[PET-MAD-S 1.6 (machine-learned potential)] CdBr2, atomically thin sheet: mean in-plane Young's modulus of the sheet = 26.04 N/m
[SevenNet-l3i5 (machine-learned potential)] SnO2, sheet: mean in-plane Young's modulus of the sheet = 103.7 N/m
[DFT (r2SCAN)] ordered In0.5Ga0.5Te, atomically thin sheet: mean in-plane Young's modulus of the sheet = 52.47 N/m
[PET-OMat-S (machine-learned potential)] MoSSe, atomically thin sheet: mean in-plane Young's modulus of the sheet = 102.6 N/m
[PET-MAD-S 1.6+D3(BJ) (machine-learned potential)] BN, sheet: mean in-plane Young's modulus of the sheet = 247.8 N/m
[PET-OMat-S (machine-learned potential)] ordered W0.5Mo0.5Te2, atomically thin sheet: mean in-plane Young's modulus of the sheet = 76.47 N/m
[MACE-MPA-0 (machine-learned potential)] InBiPI, sheet: mean in-plane Young's modulus of the sheet = 21.74 N/m
[DFT-PBE] GeSe2, atomically thin sheet (remark: doubtful: the smearing may have much effect on the result): mean in-plane Young's modulus of the sheet = 46.91 N/m
[DFT-PBEsol] InSbTe3, sheet: mean in-plane Young's modulus of the sheet = 50.36 N/m
[PET-MAD-S 1.6 (machine-learned potential)] HgZnBr4, sheet: mean in-plane Young's modulus of the sheet = 10.97 N/m
[DFT-PBE] InSbSeTe2, atomically thin sheet: mean in-plane Young's modulus of the sheet = 39.15 N/m
[PET-MAD-S 1.6 (machine-learned potential)] NbMoTe4, sheet: mean in-plane Young's modulus of the sheet = 52.91 N/m
[DFT-PBEsol] LuNaAsCl, sheet: mean in-plane Young's modulus of the sheet = 47.80 N/m
[DFT (r2SCAN)] Sb, atomically thin sheet: mean in-plane Young's modulus of the sheet = 35.84 N/m
[PET-OMat-S (machine-learned potential)] NbS2, atomically thin sheet: mean in-plane Young's modulus of the sheet = 72.76 N/m
[PET-OMat-S (machine-learned potential)] SnSTe, atomically thin sheet: mean in-plane Young's modulus of the sheet = 17.07 N/m
[DFT-PBEsol] SnSSe, atomically thin sheet: mean in-plane Young's modulus of the sheet = 64.54 N/m
[MACE-MPA-0 (machine-learned potential)] GaS, atomically thin sheet: mean in-plane Young's modulus of the sheet = 81.11 N/m
[DFT-PBE] BAs, atomically thin sheet: mean in-plane Young's modulus of the sheet = 115.3 N/m
[rVV10] SnSb2Se2Te2, atomically thin sheet: mean in-plane Young's modulus of the sheet = 73.57 N/m
[DFT (LDA)] ordered Hf0.5Zr0.5NBr, atomically thin sheet: mean in-plane Young's modulus of the sheet = 143.4 N/m
[PET-OMAD-S (machine-learned potential)] Ga, atomically thin sheet: mean in-plane Young's modulus of the sheet = 31.74 N/m
[DFT (LDA)] GeSb2Te4, atomically thin sheet: mean in-plane Young's modulus of the sheet = 95.21 N/m
[DFT-PBE] BSb, atomically thin sheet: mean in-plane Young's modulus of the sheet = 88.07 N/m
[SevenNet-l3i5 (machine-learned potential)] MoSeTe, atomically thin sheet: mean in-plane Young's modulus of the sheet = 57.15 N/m
[DFT-PBE] AlN, sheet: mean in-plane Young's modulus of the sheet = 114.9 N/m
[DFT-PBE] ZrSSe, atomically thin sheet: mean in-plane Young's modulus of the sheet = 66.78 N/m
[DFT-PBE] GeSSe, atomically thin sheet: mean in-plane Young's modulus of the sheet = 63.48 N/m
[PET-OMAD-S (machine-learned potential)] SnSe, atomically thin sheet: mean in-plane Young's modulus of the sheet = 38.43 N/m
[PET-OMat-S (machine-learned potential)] ReSTe, atomically thin sheet: mean in-plane Young's modulus of the sheet = 54.83 N/m
[DFT-PBEsol] PtSSe, atomically thin sheet: mean in-plane Young's modulus of the sheet = 73.63 N/m
[DFT (LDA)] PbSe, atomically thin sheet: mean in-plane Young's modulus of the sheet = 25.78 N/m